First-principles data

Compound	Space group	System	Method	Density of states within about 0.2 eV of the Fermi level [states/eV per atom]	Mean Fermi velocity [10⁵ m/s]
Li2MgCd	Fm-3m	on the lattice of Li2MgIn	DFT (LDA)	0.344	9.783